With r2SCAN+rVV10, we obtain for W-site Ge in free-standing 2H-WS₂ single layer (remark: a lower bound, as the guest's own compounds aren't counted; not checked against measurements) an E_form of the neutral defect, W-rich, Ge reference: diamond-structure bulk of 5.38 eV and an E_form of the neutral defect, S-rich, Ge reference: diamond-structure bulk of 2.83 eV.
With rev-vdW-DF2, we obtain for Bi_In point defect in suspended monolayer InSe (remark: a lower bound, as the guest's own compounds aren't counted; not checked against measurements) a neutral defect formation energy under In-rich conditions, with μ_Bi referenced to solid Bi of 1.35 eV and a neutral defect formation energy under Se-rich conditions, with μ_Bi referenced to solid Bi of 0.47 eV.
Calculations on Zn_Sn point defect in suspended monolayer SnO with r2SCAN+rVV10 (remark: a lower bound, as the guest's own compounds aren't counted; not checked against measurements) yield an E_form (neutral, Sn-rich, hcp Zn reservoir) of 0.33 eV and an E_form (neutral, O-rich, hcp Zn reservoir) of -2.30 eV.
With r2SCAN+rVV10, we obtain for free-standing 2H-phase WSe₂ monolayer with one Se atom replaced by CH₃ (remark: the same atoms are lower as another defect; not checked against measurements) a formation energy when neutral (from graphite, H2 gas and solid Se) of 3.04 eV.